Calculated properties

[r2SCAN+rVV10] Ti2NbCu12 (space group I4/m) (remark: doubtful: it includes the strain energy of another functional's geometry): energy of mixing from NbCu4 and TiCu4 in the I4/m structure = 5.783 meV/atom